LiNi6P4 in P-6m2, #187 by SevenNet-0 (machine-learned potential) => E_f -0.58 eV per atom
BaSrTi2O6 (BST50) in Amm2, #38 by GGA-PBE (remark: doubtful: it includes the strain energy of another functional's geometry) => E_f -3.08 eV per atom